First-principles data

A complex of silicon at the gallium position and calcium at the gallium position in hexagonal GaN (charge state 0) was studied in DFT-r2SCAN, where its Bader charge of N (one atom 1.2 Å from the defect's centre) equals -1.94 e, its Bader charge of N (mean over 2 atoms 2.4 Å from the defect's centre) equals -1.85 e, its Bader charge of Ga (one atom 2.7 Å from the defect's centre) equals 1.61 e, its Bader charge of N (one atom 2.7 Å from the defect's centre) equals -1.67 e, its Bader charge of N (one atom 2.8 Å from the defect's centre) equals -1.67 e and its Bader charge of N (one atom 3.3 Å from the defect's centre) equals -1.85 e.
Within r2SCAN on r2SCAN+rVV10 geometries, an N atom (in N2, which has no bond to the surface; bonded to N; one of 2 alike) of reacted N2O (split into N2 (with no bond to the surface) and O (on Si)) on silicon (100) surface (2×1) whose dimers each carry one hydrogen atom and one NH$_{2}$ group, with all the groups on the same side of the row (at a coverage of 0.85/nm²) (remark: other products may be lower) is found to have a Bader charge of N (ground state) of -0.06 e.
Within r2SCAN on r2SCAN+rVV10 geometries, a surface N atom (bonded to 3 Si; 0.4 Å below the adsorbate-free surface's top heavy atom; N-Si 1.72 to 1.90 Å; one of 2 alike) beside reacted SF6 (split into F2S (on N) and 4 × F (on Si)) on bare β-Si3N4(0001) (coverage 0.67 per nm²) (remark: the surface is metastable, as it has a lower form; other products may be lower) is found to have a Bader charge of N (ground state) of -2.24 e and a Bader charge of N (with the core hole, counting its charge) of -1.68 e.
An N atom (in C8H24N4Ta; bonded to 2 C and Ta, and to Zr of the surface; one of 2 alike) of the adsorbed product of the step O-H* + Ta(NMe2)5 → O-Ta(NMe2)4* + HNMe2 on hydroxylated m-ZrO$_{2}$(001) at a bridging OH coverage of 7.5 nm⁻² (at a coverage of 0.93/nm²) was studied in r2SCAN on r2SCAN+rVV10 geometries (remark: the product may have lower forms), where its Bader charge of N (ground state) equals -1.24 e, its Bader charge of N (with the core hole, counting its charge) equals -1.19 e, its adsorbate's gain of Bader electrons with the core hole (which overstates the charge transfer) equals 0.19 and its range of the initial-state N 1s shifts over the like atoms (highest less lowest) equals 0.23 eV.
An N atom (bonded to 2 C and Sn, and to Ge of the surface; one of 2 alike) of intact adsorbed Sn(NMe2)4 on bare Ge(100), with buckled dimers (p(2×2)) (coverage 0.78 per nm²) was studied in r2SCAN on r2SCAN+rVV10 geometries (remark: at best metastable, as a reacted form is lower; less sure, as electrons probably drifted into a level that the hole pulls down), where its Bader charge of N (with the core hole, counting its charge) equals -1.20 e and its adsorbate's gain of Bader electrons with the core hole (which overstates the charge transfer) equals 0.50.
Within DFT-r2SCAN, a complex of scandium at the aluminum position and lithium at the aluminum position in wurtzite AlN (charge state -2) is found to have a Bader charge of N (one atom 1.3 Å from the defect's centre) of -2.15 e, a Bader charge of N (one atom 2.0 Å from the defect's centre) of -2.35 e, a Bader charge of N (mean over 2 atoms 2.7 Å from the defect's centre) of -2.27 e, a Bader charge of Al (mean over 3 atoms 2.7 Å from the defect's centre) of 2.40 e, a Bader charge of N (one atom 3.0 Å from the defect's centre) of -2.35 e and a Bader charge of N (one atom 3.1 Å from the defect's centre) of -2.35 e.
Within DFT-r2SCAN, a complex of nitrogen at the oxygen position and hafnium at the lanthanum position in A-La$_{2}$O$_{3}$ (charge -2, on the O site with 4 La at 2.37 to 2.45 Å, atom: N with 1 Hf at 2.02 Å and 4 La at 2.44 to 3.28 Å, part of the defect) is found to have a Bader charge of N (ground state) of -1.73 e.
A complex of hydrogen at an interstitial site and a missing nitrogen atom in c-BN (charge +2, atom: N with 4 B at 1.48 to 1.62 Å, 2.5 Å from the defect) was studied in DFT-r2SCAN (remark: the H fills the vacancy), where its Bader charge of N (ground state) equals -2.19 e and its change in the Bader charge of N (from the perfect crystal) equals 0.00 e.
An N atom (in C8H24N4Ta; bonded to 2 C and Ta; one of 3 alike) of the adsorbed product of the step O-H* + Ta(NMe2)5 → O-Ta(NMe2)4* + HNMe2 on hydroxylated monoclinic HfO2(-111), with 2.3 terminal OH, 2.3 bridging OH and 2.3 H2O per nm² (coverage 0.76 per nm²) was studied in r2SCAN on r2SCAN+rVV10 geometries (remark: the product may have lower forms), where its Bader charge of N (ground state) equals -1.23 e, its Bader charge of N (with the core hole, counting its charge) equals -1.18 e, its adsorbate's gain of Bader electrons with the core hole (which overstates the charge transfer) equals 0.22 and its range of the initial-state N 1s shifts over the like atoms (highest less lowest) equals 0.31 eV.
An N atom (bonded to H and 2 C, and to Cu of the surface) of intact adsorbed HNEtMe on pristine Cu(111) (at a coverage of 1.14/nm²) was studied in r2SCAN on r2SCAN+rVV10 geometries, where its Bader charge of N (ground state) equals -1.14 e, its Bader charge of N (with the core hole, counting its charge) equals -1.20 e and its adsorbate's gain of Bader electrons with the core hole (which overstates the charge transfer) equals 0.41.
A surface N atom (bonded to 5 Ti, and to Ta of the adsorbate; 0.1 Å above the adsorbate-free surface's top heavy atom) beside the adsorbed product of the step Ta(NtBu)(NEt2)3 → Ta(NtBu)(NEt2)2* + NEt2* on pristine TiN (100) facet (at a coverage of 0.86/nm²) was studied in r2SCAN on r2SCAN+rVV10 geometries (remark: the product may have lower forms), where its Bader charge of N (ground state) equals -1.86 e and its Bader charge of N (with the core hole, counting its charge) equals -1.54 e.
Within r2SCAN on r2SCAN+rVV10 geometries, an N atom (in C9H24HfN3; bonded to 2 C and Hf; one of 2 alike) of reacted Hf(NEtMe)4 (split into C9H24HfN3 (on Mo and O) and C3H8N (on Mo)) on 0.5 ML O(3-fold hollow)/Mo(110)-(2×1) (at a coverage of 0.55/nm²) (remark: other products may be lower) is found to have a Bader charge of N (ground state) of -1.30 e, a Bader charge of N (with the core hole, counting its charge) of -1.20 e, an adsorbate's gain of Bader electrons with the core hole (which overstates the charge transfer) of 0.45 and a range of the initial-state N 1s shifts over the like atoms (highest less lowest) of 0.09 eV.